Simulation summary

Crystal & Symmetry & Case & Theory & Remark & Result \\
\hline
orthorhombic Sn2Ga3Ni5 & Cmcm, no. 63 & 119Sn Mössbauer parameters & DFT (r2SCAN) & - & mean isomer shift against CaSnO3 or SnO2 1.57 mm/s \\
hexagonal Ir3YGe2 & P6/mmm, no. 191 & - & DFT (r2SCAN) & - & colour CIELAB (L*) 83; colour CIELAB (a*) -3; colour CIELAB (b*) 19; colour CIELAB (C*) 19 \\
tetragonal Mn2TiHf & P4/mmm, no. 123 & - & DFT (r2SCAN) & metallic, and in good metals electrons carry most of the heat & bulk over shear modulus 1.96; longitudinal sound speed 3.90 km/s; transverse sound speed 2.15 km/s; mean sound speed 2.40 km/s; Debye temperature 281 K; minimum lattice thermal conductivity 0.71 W/(m K) \\
tetragonal InSr2BaN & P4/mmm, no. 123 & - & r2SCAN+rVV10 & - & plasma frequency 1.73 eV; rms Fermi velocity 2.81 ×10⁵ m/s; resistivity times mean free path 51.4 ×10⁻¹⁶ Ω m²; lowest plasma frequency 1.43 eV; highest plasma frequency 2.21 eV; resistivity times mean free path along best axis 33.9 ×10⁻¹⁶ Ω m² \\